{"compound": "MgRuCoGe", "space_group": "F-43m, No. 216", "method": "vdW-DF3-opt2", "density of states within about 0.4 eV of the Fermi level [states/eV per atom]": 0.701}
{"compound": "Ta2TiC3", "space_group": "P-3m1, No. 164", "system": "neutral titanium vacancy defect, 48-atom supercell, elemental reference states", "method": "r2SCAN", "formation energy [eV]": 7.27}
{"compound": "CaCo2Si2(100) surface", "space_group": "I4/mmm, No. 139", "system": "t_film = 5.8 Å", "method": "HSE06", "remark": "doubtful: it includes the strain energy of another functional's geometry", "surface energy [J/m2]": 2.04}
{"compound": "SnZn2HgS4", "space_group": "P-42m", "method": "r2SCAN", "remark": "doubtful: the cell and its end members may not have kept one structure", "energy of mixing from SnHg3S4 and SnZn3S4 in the P-43m structure [meV/atom]": -8.015}
{"compound": "Y3Pt(001) surface", "space_group": "Pnma, No. 62", "system": "t_film = 16.1 Å", "method": "r2SCAN", "mean distance to the nearest neighbour [Å]": 2.798, "distance between the film's outermost nuclei [Å]": 14.27, "shortest distance between two atoms [Å]": 2.710}
{"compound": "CaMoO4", "space_group": "I41/amd", "system": "(110) surface, 10.4 Å film", "method": "MS1", "ionization energy [eV]": 7.78}
{"compound": "Ta2Sn3S7Se3", "space_group": "Cm, No. 8", "method": "HSE06+D3(BJ)", "computed band gap [eV]": 0.42}
{"compound": "Cu5In", "space_group": "Cmmm, No. 65", "method": "r2SCAN", "volume [Å³/atom]": 13.0}